compound & space group & system & functional & result \\
\hline
orthorhombic WNF3 & Imm2, No. 44 & - & r²SCAN+U+rVV10 & net magnetization 0.0 μB per atom \\
monoclinic Pd2Sb & P21/m, No. 11 & spin polarization neglected & DFT-r2SCAN & modulus of rigidity 32 GPa; modulus of elasticity 90 GPa \\